BiRbSe₂ (R-3m) / PBE (remark: doubtful) / hole mass (harmonic mean over directions) 1.192 m_e